DFT results

When the N_O defect in a-In-Ga-O (In/Ga = 2/1) (site-averaged value) is calculated with HSE06 hybrid DFT (remark: a learned potential made the glass; not checked against measurements, and a related check on crystals missed; a single hole may be bound too weakly), the transition level ε(+/0) measured down from the CBM is 0.55 eV, the transition level ε(0/-) measured down from the CBM is 0.56 eV, the transition level ε(+/0) measured from the VBM is 1.90 eV and the transition level ε(0/-) measured from the VBM is 1.89 eV. We ran HSE06 hybrid DFT on a molecule of O2 occupying an interstice in an amorphous oxide of Ga and Zn in the atomic ratio 1:2 (site next to a void, relaxing at q = 0 to triplet O2 with no O–metal bonds) (remark: a learned potential made the glass; not checked against measurements, and a related check on crystals missed; one site in one model; includes a lasting rearrangement of the glass) and found that its transition level ε(0/2-) measured down from the CBM is 0.59 eV, its transition level ε(0/-) measured down from the CBM is 0.71 eV and its transition level ε(-/2-) measured down from the CBM is 0.47 eV. We ran r2SCAN meta-GGA on interstitial O in amorphous InGaZnO4 (cooled at 3 K/ps) (at a site where it rests at charge 0 as a peroxide ion, with O bonded to Zn at 1.97 Å, Ga at 2.11 Å, In at 2.29 Å, and O bonded to Zn at 2.08 Å, Zn at 2.14 Å) (remark: a learned potential made the glass; not checked against measurements, and a related check on crystals missed; a single hole may be bound too weakly; one site in one model) and found that its transition level ε(-/2-) measured down from the CBM is 0.85 eV and its transition level ε(-/2-) measured from the VBM is 0.63 eV. When the N_O defect in a-In-Zn-O (In/Zn = 5/1) (at an O site originally bonded to Zn at 2.04 Å, In at 2.27 Å, In at 2.32 Å, In at 2.43 Å, In at 2.53 Å) is calculated with HISS (remark: a learned potential made the glass; not checked against measurements, and a related check on crystals missed; one site in one model), the transition level ε(+/-) measured down from the CBM is 0.69 eV and the transition level ε(+/-) measured from the VBM is 2.13 eV. When (SH)_N in free-standing monolayer h-BN is calculated with dielectric-dependent range-separated hybrid r2SCAN (remark: the conduction band edge is a weakly bound state; such values missed their lab check), the transition level ε(+/0) measured down from the CBM is 6.94 eV and the transition level ε(0/-) measured down from the CBM is 0.45 eV. When O_i defect in amorphous In-Ga-Zn oxide, cation ratio In:Ga:Zn = 1:3:2 (site forming a peroxide in charge state 0, one O bonded to Ga (1.89 Å) and In (2.13 Å), the other to Ga (1.93 Å) and In (2.55 Å)) is calculated with HSE06 hybrid DFT (remark: a learned potential made the glass; not checked against measurements, and a related check on crystals missed; the RPA puts such levels lower in energy; one site in one model), the transition level ε(0/2-) measured down from the CBM is 1.22 eV. When H_i defect in amorphous In-Ga-Zn oxide, cation ratio In:Ga:Zn = 3:2:1 (174-atom supercell, sample 4) is calculated with HISS (remark: a learned potential made the glass; not checked against measurements), the E_CBM − ε(+1/-1) for the lowest-energy site at each q (hydride only at q = -1) is -0.69 eV and the E_CBM − ε(+1/-1), each charge state in its own ground-state site is -0.44 eV. We ran HSE06 hybrid DFT on the F_O defect in a-In-Ga-Zn-O with a cation ratio of In:Ga:Zn = 1:1:2 (O site originally coordinated by two Ga at 1.84 and 1.88 Å and one Zn at 1.97 Å) (remark: a learned potential made the glass; not checked against measurements; one site in one model; includes a lasting rearrangement of the glass) and found that its transition level ε(+/-) measured down from the CBM is -0.84 eV. When the N_O defect in a-In-Ga-Zn-O with a cation ratio of In:Ga:Zn = 1:4:1 (mean over 6 sites with 3 Ga around the replaced O) is calculated with HSE06 hybrid DFT (remark: a learned potential made the glass; not checked against measurements, and a related check on crystals missed; the RPA puts such levels lower in energy), the transition level ε(+/-) measured down from the CBM is 1.09 eV. When a substitutional fluorine impurity (F_O) in amorphous In2O3 (in place of an O atom that was bonded to four In atoms at 2.12, 2.12, 2.18 and 2.25 Å) is calculated with HSE06 (relaxed in HSE06) (remark: a learned potential made the glass; not checked against measurements; one site in one model; the ion has left its site, so it's more like an interstitial near a neutral vacancy), the transition level ε(+/-) measured down from the CBM is -1.39 eV. We ran DD-PBE0 on the N_O defect in a-In-Ga-O (In/Ga = 3/1) (site-averaged value) (remark: a learned potential made the glass; not checked against measurements, and a related check on crystals missed; a single hole may be bound too weakly) and found that its transition level ε(+/0) measured down from the CBM is 0.60 eV, its transition level ε(0/-) measured down from the CBM is 0.96 eV, its transition level ε(+/0) measured from the VBM is 2.41 eV and its transition level ε(0/-) measured from the VBM is 2.05 eV. We ran HSE06 hybrid DFT on the N_O defect in a-In-Zn-O (In/Zn = 1/2) (site: O, original bonds: O–Zn 1.86 Å, O–Zn 1.90 Å, O–Zn 1.90 Å) (remark: a learned potential made the glass; not checked against measurements, and a related check on crystals missed; the RPA puts such levels lower in energy; one site in one model) and found that its transition level ε(+/-) measured down from the CBM is 0.41 eV. When H_i defect in amorphous In-Ga-Zn oxide, cation ratio In:Ga:Zn = 1:3:6 (154-atom supercell, sample 5) is calculated with r2SCAN meta-GGA (remark: a learned potential made the glass; not checked against measurements; the RPA puts such levels lower in energy), the E_CBM − ε(+1/-1) for the lowest-energy site at each q (hydride only at q = -1) is -0.88 eV and the E_CBM − ε(+1/-1), each charge state in its own ground-state site is -0.82 eV. When O interstitial in amorphous In-Ga-O (In:Ga = 1:5) (at a site where it rests at charge 0 as a peroxide ion, with O bonded to Ga at 1.88 Å, Ga at 1.96 Å, and O bonded to Ga at 1.87 Å) is calculated with HISS (remark: a learned potential made the glass; not checked against measurements, and a related check on crystals missed; a single hole may be bound too weakly; one site in one model), the transition level ε(0/-) measured down from the CBM is 1.07 eV, the transition level ε(-/2-) measured down from the CBM is 2.01 eV, the transition level ε(0/-) measured from the VBM is 2.71 eV and the transition level ε(-/2-) measured from the VBM is 1.77 eV. When Cl on O's site in amorphous In-Zn oxide (In:Zn = 1:1) (at an O site originally bonded to Zn at 1.93 Å, In at 2.11 Å, In at 2.13 Å, In at 2.62 Å) is calculated with DD-PBE0 (remark: a learned potential made the glass; not checked against measurements; one site in one model; includes a lasting rearrangement of the glass; in a larger cell the conduction band may take its electrons), the transition level ε(+/-) measured down from the CBM is -0.88 eV. We ran r2SCAN meta-GGA on a substitutional chlorine impurity (Cl_O) in amorphous Ga2O3 (site: O, original bonds: O–Ga 1.81 Å, O–Ga 1.89 Å, O–Ga 1.90 Å) (remark: a learned potential made the glass; not checked against measurements; one site in one model; the ion has left its site, so it's more like an interstitial near a neutral vacancy) and found that its transition level ε(+/-) measured down from the CBM is 0.09 eV.